Calculated properties

- PbSrBa2Te2S2 [P2/m]: PET-MAD-S 1.6 (machine-learned potential) elastic Debye temperature 213.5 K